Computed values

crystal, symmetry, method, result
Sc2Ni17C3, R-3m, DFT (r2SCAN), Sc 3d partial density of states at the Fermi level per eV per Sc atom 0.37; Ni 3d partial density of states at the Fermi level per eV per Ni atom 0.82; C 2p partial density of states at the Fermi level per eV per C atom 0.29
CaPd2Ag, P4/mmm, DFT (r2SCAN), Ca 3d partial density of states at the Fermi level per eV per Ca atom 0.25; Pd 4d partial density of states at the Fermi level per eV per Pd atom 0.10; Ag 4d partial density of states at the Fermi level per eV per Ag atom 0.023
CaCu6Au6, Immm, DFT (r2SCAN), Ca 3d partial density of states at the Fermi level per eV per Ca atom 0.23; Cu 3d partial density of states at the Fermi level per eV per Cu atom 0.10; Au 5d partial density of states at the Fermi level per eV per Au atom 0.072
In6AsO12, R-3, DFT (r2SCAN), In 5s partial density of states at the Fermi level per eV per In atom 0.003; In 5p partial density of states at the Fermi level per eV per In atom 0.007; As 4s partial density of states at the Fermi level per eV per As atom 0.001; As 4p partial density of states at the Fermi level per eV per As atom 0.002; O 2p partial density of states at the Fermi level per eV per O atom 0.72
Y5Sc3, Cmmm, DFT (r2SCAN), Y 4d partial density of states at the Fermi level per eV per Y atom 1.21; Sc 3d partial density of states at the Fermi level per eV per Sc atom 0.90
MnNi5, P4/mmm, DFT (r2SCAN), Mn 3d partial density of states at the Fermi level per eV per Mn atom 0.30; Ni 3d partial density of states at the Fermi level per eV per Ni atom 1.02
Y4Ge2SeS, P2/m, DFT (r2SCAN), Y 4d partial density of states at the Fermi level per eV per Y atom 0.16; Ge 4s partial density of states at the Fermi level per eV per Ge atom 0.00; Ge 4p partial density of states at the Fermi level per eV per Ge atom 0.19; Se 4p partial density of states at the Fermi level per eV per Se atom 0.041; S 3p partial density of states at the Fermi level per eV per S atom 0.038
K4U3TiS8, R-3m, r2SCAN+rVV10, U 6d partial density of states at the Fermi level per eV per U atom 0.18; U 5f partial density of states at the Fermi level per eV per U atom 0.54; Ti 3d partial density of states at the Fermi level per eV per Ti atom 0.57; S 3p partial density of states at the Fermi level per eV per S atom 0.043
Co2MnGe, Fm-3m, DFT (r2SCAN), Co 3d partial density of states at the Fermi level per eV per Co atom 0.31; Mn 3d partial density of states at the Fermi level per eV per Mn atom 0.34; Ge 4s partial density of states at the Fermi level per eV per Ge atom 0.022; Ge 4p partial density of states at the Fermi level per eV per Ge atom 0.16
Gd2Cr2C3, C2/m, DFT (r2SCAN), Gd 5d partial density of states at the Fermi level per eV per Gd atom 0.50; Gd 4f partial density of states at the Fermi level per eV per Gd atom 0.034; Cr 3d partial density of states at the Fermi level per eV per Cr atom 1.11; C 2p partial density of states at the Fermi level per eV per C atom 0.10
Hf4AuC2Sb, P-6m2, DFT (r2SCAN), Hf 5d partial density of states at the Fermi level per eV per Hf atom 0.74; Au 5d partial density of states at the Fermi level per eV per Au atom 0.12; C 2p partial density of states at the Fermi level per eV per C atom 0.15; Sb 5s partial density of states at the Fermi level per eV per Sb atom 0.012; Sb 5p partial density of states at the Fermi level per eV per Sb atom 0.39
NbNi4Al5, P4/mmm, DFT (r2SCAN), Nb 4d partial density of states at the Fermi level per eV per Nb atom 0.66; Ni 3d partial density of states at the Fermi level per eV per Ni atom 0.41; Al 3p partial density of states at the Fermi level per eV per Al atom 0.19
Ba6Ge2Br3Cl, C2/m, r2SCAN+rVV10, Ba 5d partial density of states at the Fermi level per eV per Ba atom 0.16; Ge 4s partial density of states at the Fermi level per eV per Ge atom 0.00; Ge 4p partial density of states at the Fermi level per eV per Ge atom 0.40; Br 4p partial density of states at the Fermi level per eV per Br atom 0.006; Cl 3p partial density of states at the Fermi level per eV per Cl atom 0.001
Sc3Ni7Ga2, R-3m, DFT (r2SCAN), Sc 3d partial density of states at the Fermi level per eV per Sc atom 0.58; Ni 3d partial density of states at the Fermi level per eV per Ni atom 0.63; Ga 4s partial density of states at the Fermi level per eV per Ga atom 0.038; Ga 4p partial density of states at the Fermi level per eV per Ga atom 0.33
Li2Sm2Ge3, Cmcm, DFT (r2SCAN), Sm 5d partial density of states at the Fermi level per eV per Sm atom 0.33; Ge 4s partial density of states at the Fermi level per eV per Ge atom 0.009; Ge 4p partial density of states at the Fermi level per eV per Ge atom 0.16
Ti3GaC, Pmmm, DFT (r2SCAN), Ti 3d partial density of states at the Fermi level per eV per Ti atom 0.79; Ga 4s partial density of states at the Fermi level per eV per Ga atom 0.009; Ga 4p partial density of states at the Fermi level per eV per Ga atom 0.16; C 2p partial density of states at the Fermi level per eV per C atom 0.050
Ta5Ga2Ge, I4/mcm, DFT (r2SCAN), Ta 5d partial density of states at the Fermi level per eV per Ta atom 0.53; Ga 4s partial density of states at the Fermi level per eV per Ga atom 0.014; Ga 4p partial density of states at the Fermi level per eV per Ga atom 0.14; Ge 4s partial density of states at the Fermi level per eV per Ge atom 0.014; Ge 4p partial density of states at the Fermi level per eV per Ge atom 0.080
BaRh2P2, C2/c, DFT (r2SCAN), Ba 5d partial density of states at the Fermi level per eV per Ba atom 0.27; Rh 4d partial density of states at the Fermi level per eV per Rh atom 0.40; P 3p partial density of states at the Fermi level per eV per P atom 0.24
Sr2Pd2Sb, C2/c, r2SCAN+rVV10, Sr 4d partial density of states at the Fermi level per eV per Sr atom 0.32; Pd 4d partial density of states at the Fermi level per eV per Pd atom 0.24; Sb 5s partial density of states at the Fermi level per eV per Sb atom 0.023; Sb 5p partial density of states at the Fermi level per eV per Sb atom 0.56
Ba2AuGe, P21/m, DFT (r2SCAN), Ba 5d partial density of states at the Fermi level per eV per Ba atom 0.62; Au 5d partial density of states at the Fermi level per eV per Au atom 0.077; Ge 4s partial density of states at the Fermi level per eV per Ge atom 0.030; Ge 4p partial density of states at the Fermi level per eV per Ge atom 0.67
CaRh3GaGe, P-6m2, DFT (r2SCAN), Ca 3d partial density of states at the Fermi level per eV per Ca atom 0.16; Rh 4d partial density of states at the Fermi level per eV per Rh atom 0.52; Ga 4s partial density of states at the Fermi level per eV per Ga atom 0.040; Ga 4p partial density of states at the Fermi level per eV per Ga atom 0.35; Ge 4s partial density of states at the Fermi level per eV per Ge atom 0.043; Ge 4p partial density of states at the Fermi level per eV per Ge atom 0.35
Y6Rh2Sn, Immm, DFT (r2SCAN), Y 4d partial density of states at the Fermi level per eV per Y atom 0.72; Rh 4d partial density of states at the Fermi level per eV per Rh atom 0.21; Sn 5s partial density of states at the Fermi level per eV per Sn atom 0.021; Sn 5p partial density of states at the Fermi level per eV per Sn atom 0.13
TaVC, P3m1, DFT (r2SCAN), Ta 5d partial density of states at the Fermi level per eV per Ta atom 0.28; V 3d partial density of states at the Fermi level per eV per V atom 0.57; C 2p partial density of states at the Fermi level per eV per C atom 0.021
FePt2, I4/mmm, DFT (r2SCAN), Fe 3d partial density of states at the Fermi level per eV per Fe atom 0.75; Pt 5d partial density of states at the Fermi level per eV per Pt atom 0.34